Calculated properties

With PET-OMat-S (machine-learned potential), we obtain for Zr6Cr [R-3] a cell volume per atom of 21.6 A^3/atom.
Calculations on ReFeRhGe [F-43m] with mBEEF (remark: doubtful) yield a cell volume per atom of 13.4 A^3/atom.
Calculations on Sc2N3 [P-3m1] with LDA (remark: doubtful: it relaxed to a cell whose proportions differ from the given one's by over 8%) yield a theoretical bandgap of 0.00 eV.
Calculations on Pt2Ni9Ge [I4/mmm] (I4/mmm-type order, 67% pairs of dissimilar atoms) with SevenNet-l3i5 (machine-learned potential) yield a cell volume per atom of 11.8 A^3/atom.
With SevenNet-l3i5 (machine-learned potential), we obtain for BaCaCu4O6 [P21/m] a bulk modulus B_0 of 50 GPa.
Calculations on CuIn3 [Pm-3m] with SCAN yield a D(E) averaged from about 0.2 eV below to about 0.2 eV above E_F of 0.442 states/eV per atom and a ⟨v_F⟩ of 12.59 10⁵ m/s.
With MACE-MPA-0 (machine-learned potential), we obtain for β-manganese dioxide (+0.75% equibiaxial strain in (001)) an E(ε) − E(0) of 0.870 meV atom⁻¹ and a mean in-plane stress σ_∥ (positive = tensile) of 1.869 GPa.
Calculations on NiPd2CuSn4 [C2/m] (uniaxially strained by -2.4% along [001]) with GGA-PBEsol yield a D(E) averaged from about 0.2 eV below to about 0.2 eV above E_F of 0.468 states/eV per atom, an E(ε) − E(0) of 2.263 meV atom⁻¹ and a σ_uniaxial (tensile > 0) of -1.546 GPa.
Calculations on Mn2CoPt2Pd3 [Amm2] (at a pressure of 20 GPa) with GGA-PBEsol yield a D(E) averaged from about 0.2 eV below to about 0.2 eV above E_F of 1.089 states/eV per atom, a spin polarization around the Fermi energy of 27.67 % and a largest single-site spin moment (m_max) of 3.320 Bohr magnetons.
With r²SCAN, we obtain for InGaB2N4 [P3m1] (remark: without LO-TO splitting) a highest-frequency Γ mode without LO–TO splitting of 1164 1/cm.
Calculations on In3GaPAs3 [P3m1] (+1.5% equibiaxial strain in (0001)) with LDA yield an E(ε) − E(0) of 4.471 meV atom⁻¹ and a mean in-plane stress σ_∥ (positive = tensile) of 2.005 GPa.
Calculations on Nb4MoSi3C8 [P3m1] (-0.8% equibiaxial strain in (0001)) with GGA-PBEsol yield a cell volume per atom of 12.3 A^3/atom.
With HSE06+D3, we obtain for TeSe [P1] (uniaxially strained by +0.5% along [100]) a cell volume per atom of 31.6 A^3/atom.
Calculations on Sc2Fe7 [C2/m] with GGA-PBEsol yield a theoretical bandgap of 0.00 eV.
With r²SCAN, we obtain for Co4Ag3 [R-3m] (uniaxially strained by +0.75% along [11-20]) a D(E) averaged from about 0.2 eV below to about 0.2 eV above E_F of 0.599 states/eV per atom, a spin polarization around the Fermi energy of -58.04 %, a largest single-site spin moment (m_max) of 1.996 Bohr magnetons, an E(ε) − E(0) of 0.370 meV atom⁻¹ and a σ_uniaxial (tensile > 0) of 1.160 GPa.
With LDA, we obtain for Pd7Pb [Fm-3m] (at a pressure of 2 GPa) a D(E) averaged from about 0.2 eV below to about 0.2 eV above E_F of 1.302 states/eV per atom.
With TM, we obtain for ZrMo2SiC4 [P3m1] (+1% equibiaxial strain in (11-20)) a D(E) averaged from about 0.2 eV below to about 0.2 eV above E_F of 0.339 states/eV per atom.
Calculations on CaFeSi2 [Cmcm] with GGA-PBEsol yield a theoretical bandgap of 0.00 eV.
Calculations on In2SnBr2I4 [C2/m] with HSE yield a theoretical bandgap of 1.12 eV.
Calculations on Ce2Se2BrCl [P-4m2] (+2% uniaxial strain along [001], other dimensions held) with OFR2 (remark: doubtful: the average over energy may be far from the value at the Fermi level itself, and can even change the other way) yield a D(E) averaged from about 0.2 eV below to about 0.2 eV above E_F of 1.758 states/eV per atom.
Calculations on BaRuPtO6 [P-31m] with GGA-PBEsol yield a ΔE_f of -1.35 eV/atom.
Calculations on K2NiPbO4 [P2/m] with r²SCAN yield a cell volume per atom of 14.0 A^3/atom.
Calculations on PuGa [I4/mmm] (+0.75% uniaxial strain along [110]) with SevenNet-0 (machine-learned potential) (remark: doubtful) yield an E(ε) − E(0) of 0.360 meV atom⁻¹ and a σ_uniaxial (tensile > 0) of 0.667 GPa.
Calculations on BaPbAu2As2 [P-3m1] (+1.6% equibiaxial strain in (11-20)) with r²SCAN yield a D(E) averaged from about 0.2 eV below to about 0.2 eV above E_F of 0.157 states/eV per atom, an E(ε) − E(0) of 3.671 meV atom⁻¹ and a mean in-plane stress σ_∥ (positive = tensile) of 1.476 GPa.